Simulation summary

r2SCAN+rVV10 with HSE06 band edges predicts that I-42m Cu2ZnGeSe4(001) on I-42m Ag2ZnSnS4(001) has an Ev(Cu₂ZnGeSe₄) - Ev(Ag₂ZnSnS₄) of 0.75 eV and an Ec(Cu₂ZnGeSe₄) - Ec(Ag₂ZnSnS₄) of 0.22 eV.
r2SCAN+rVV10 with HSE06 band edges predicts that tetragonal Ga₂AsP(112) [zincblende (110)] on tetragonal BaSrTi₂O₆(100) [perovskite (110)] has an Ev(Ga₂AsP) - Ev(BaSrTi₂O₆) of 3.21 eV and an Ec(Ga₂AsP) - Ec(BaSrTi₂O₆) of 1.66 eV.